First-principles data

At the PBEsol level, NbAlO4 (space group F-43m) shows a formation energy of -2.8 eV per atom.
According to PET-OMat-S (machine-learned potential), NaBC (space group P63/mmc) (+3% biaxial strain in the (0001) plane, other dimensions held) has a total energy per atom referenced to zero strain of 27.35 meV atom⁻¹ and a mean biaxial stress (tension positive) of 14.26 GPa.
At the PET-OMat-S (machine-learned potential) level, Al2ZnV (space group I-4m2) shows an elastic modulus C44 of 90.64 GPa, a Poisson's ratio (Voigt–Reuss–Hill average) of 0.220, a speed of sound (longitudinal, polycrystalline) of 6.683 km s⁻¹, a vt (polycrystal) of 4.003 km s⁻¹ and a θD^el of 540.0 K.
According to MACE-MPA-0 (machine-learned potential), PbHf3Ba4O12 (space group P4/mmm) has a modulus of rigidity (Hill average) of 82.70 GPa, a Hill-averaged Young's modulus of 206.9 GPa, a Poisson's ratio (Voigt–Reuss–Hill average) of 0.251, a speed of sound (longitudinal, polycrystalline) of 5.550 km s⁻¹, a vt (polycrystal) of 3.201 km s⁻¹ and a θD^el of 426.6 K.